Calculated properties

A silicon-on-carbon antisite defect paired with a vacancy on the carbon sublattice in 4H-SiC (4H polytype, charge -1, spin 1/2, on the quasi-cubic site of C and the quasi-cubic site of C, about C1 symmetry, nucleus: Si with 4 C at 1.87 to 1.89 Å, 3.17 Å from the atom with the most spin) was studied in PBEsol on HSE06 geometries, where its local spin population from Voronoi analysis equals 0.006 electrons.
Within PBEsol on HSE06 geometries, a substitutional antimony impurity at the nitrogen site in β-Si3N4 (charge +1, spin 1/2, on the N site with 3 Si at a mean 1.74 Å, about Cs symmetry, nucleus: Si with 3 N at 1.72 to 1.77 Å and 1 Sb at 2.41 Å, 2.41 Å from the atom with the most spin, mean of 2 alike) (remark: this charge is never the stable one) is found to have a local spin population from Voronoi analysis of 0.021 electrons.